When Pd12Pt3Ru (space group No. 123) is calculated with r²SCAN, the Ru-site Vzz is 0.62 ×10²¹ V/m², the Ru quadrupolar asymmetry parameter ηQ is 0.00, the size of the Ru NMR quadrupolar coupling CQ is 6.91 MHz and the position of the highest-frequency peak in the ruthenium NQR spectrum is 2.07 MHz.

We ran r²SCAN on Pd4SbTe (space group No. 36) and found that its volume-normalized absorption cross section of a small nanosphere in water (400–700 nm) is 23 μm²/μm³ and its volume-normalized absorption cross section of a small nanosphere in water (700–1350 nm) is 5.0 μm²/μm³.

When Ni2SnSr (space group No. 166) is calculated with r²SCAN, the Sr-site Vzz is -8.30 ×10²¹ V/m², the Sr quadrupolar asymmetry parameter ηQ is 0.00, the size of the Sr NMR quadrupolar coupling CQ is 61.2 MHz, the position of the highest-frequency peak in the strontium NQR spectrum is 10.2 MHz, the Ni-site Vzz is 3.33 ×10²¹ V/m² and the Ni quadrupolar asymmetry parameter ηQ is 0.00.

When Ca2Ge4Pt3Zr (space group No. 115) is calculated with r²SCAN, the volume-normalized absorption cross section of a small nanosphere in water (400–700 nm) is 20 μm²/μm³ and the volume-normalized absorption cross section of a small nanosphere in water (700–1350 nm) is 6.7 μm²/μm³.